First-principles data

zinc-blende SiC, B(C)-V(C) complex, 3C polytype, charge 0, spin 1/2, about Cs symmetry, nucleus: Si with 3 C at 1.87 to 1.92 Å, with the most spin; DD-PBE0 on HSE06 geometries (remark: the isotropic part lacks core polarization); isotropic ²⁹Si hyperfine coupling a -155 MHz; axial ²⁹Si hyperfine coupling b (A∥ = a + 2b) -20.2 MHz
Si, In(Si)-Te(Si) complex, charge 0, spin 1/2, about C3v symmetry, nucleus: Si with 4 Si at 2.36 Å, 4.48 Å from the atom with the most spin, mean of 3 alike; HSE06 (remark: the cell is far too small for this state; the isotropic part lacks core polarization); isotropic ²⁹Si hyperfine coupling a -21.7 MHz; axial ²⁹Si hyperfine coupling b (A∥ = a + 2b) 0.05 MHz